DFT results

With rev-vdW-DF2, we obtain for a neutral zirconium-site vacancy (VZr) in C$_{2}$S$_{2}$Ti$_{3}$Zr in No. 156 (32-atom supercell, elemental reference states) (remark: doubtful: it includes the strain energy of another functional's geometry) a defect formation energy of 4.72 eV.
With SOGGA, we obtain for a neutral copper-on-indium antisite (CuIn) (10-fold site) in CaCu$_{4}$In$_{8}$ in No. 12 (26-atom supercell, elemental reference states) (remark: doubtful: it includes the strain energy of another functional's geometry) a defect formation energy of -0.17 eV.
Calculations on a neutral iridium-on-gallium antisite (IrGa) (11-fold site) in Ga$_{5}$IrZr in No. 123 (28-atom supercell, elemental reference states) with HSE06 (remark: doubtful: it includes the strain energy of another functional's geometry) yield a defect formation energy of -0.33 eV.
With MACE-MPA-0 (machine-learned potential), we obtain for a neutral Ir vacancy in RuIrNi2Al4 in R-3m (32-atom cell, from the pure elements) a defect formation energy of 1.77 eV.
Calculations on a neutral scandium-site vacancy (VSc) in AsBaO$_{5}$Sc in No. 15 (32-atom supercell, elemental reference states) with r2SCAN+D3(BJ)-ATM yield a defect formation energy of 13.01 eV.
Calculations on the neutral indium self-interstitial (In$_{i}$) in AlIn$_{2}$N$_{4}$Sc in No. 38 (32-atom supercell, elemental reference states) with MS0 (remark: doubtful: it includes the strain energy of another functional's geometry) yield a defect formation energy of 5.32 eV.
Calculations on a neutral sodium-site vacancy (VNa) (site 2 of 2) in Br$_{6}$KNa$_{2}$Sc in No. 146 (40-atom supercell, elemental reference states) with vdW-DF-C09 (remark: doubtful: it includes the strain energy of another functional's geometry) yield a defect formation energy of 4.24 eV.
Calculations on a neutral tin-on-tellurium antisite (SnTe) in Ag$_{2}$S$_{2}$SnTe$_{2}$Zn in No. 42 (32-atom supercell, elemental reference states) with PBEsol+D3(BJ) (remark: doubtful: it includes the strain energy of another functional's geometry) yield a defect formation energy of 0.11 eV.
Calculations on a neutral germanium-on-nickel antisite (GeNi) (5-fold site) in Ge$_{4}$IrLa$_{2}$Ni$_{3}$ in No. 99 (30-atom supercell, elemental reference states) with PET-OMat-S (machine-learned potential) yield a defect formation energy of 0.55 eV.
With MACE-MPA-0 (machine-learned potential), we obtain for a neutral magnesium-site vacancy (VMg) in Cu$_{2}$MgS$_{4}$Sb in No. 121 (32-atom supercell, elemental reference states) a defect formation energy of 2.57 eV.
With r2SCAN+rVV10, we obtain for a neutral Hf-on-Ni antisite in HfNi4Si2 in P42/mnm (28-atom cell, from the pure elements) (remark: doubtful: it includes the strain energy of another functional's geometry) a defect formation energy of 0.91 eV.
Calculations on the neutral tin self-interstitial (Sn$_{i}$) in Br$_{6}$InSnY in No. 149 (27-atom supercell, elemental reference states) with HSE06 yield a defect formation energy of 1.72 eV.
Calculations on a neutral aluminum-site vacancy (VAl) (site 2 of 6) in Al$_{6}$N$_{4}$PSb in No. 8 (24-atom supercell, elemental reference states) with r2SCAN+SOC (remark: doubtful: it includes the strain energy of another functional's geometry) yield a defect formation energy of 1.57 eV.
With rev-vdW-DF2, we obtain for a neutral calcium-on-platinum antisite (CaPt) in Ca$_{2}$P$_{3}$Pd$_{2}$Pt$_{2}$ in No. 119 (36-atom supercell, elemental reference states) (remark: doubtful: it includes the strain energy of another functional's geometry) a defect formation energy of 0.89 eV.
With r²SCAN, we obtain for a neutral antimony-site vacancy (VSb) in Au$_{2}$Ga$_{2}$Sb in No. 194 (30-atom supercell, elemental reference states) a defect formation energy of 0.52 eV.
With MACE-MPA-0 (machine-learned potential), we obtain for a neutral Mg vacancy (site 1 of 2) in Mg2La in P63/mmc (36-atom cell, La-rich) a defect formation energy of 1.26 eV.